DFT results

crystal & functional & remark & E$_{seg}$ relative to the most stable bulk Al site (negative = bound) [eV] \\
\hline
silicon diffusion along the Σ11 (332)[1-10] symmetric tilt grain boundary in face-centered cubic aluminum & PBEsol & the same calculation in r2SCAN missed its lab check & -0.25 \\